Ba2CoAgC [P4/mmm] (at 3 GPa) was studied in DFT-HSE06, where its min. optical phonon freq. at Γ (imag. as negative) equals 21.94 cm^-1.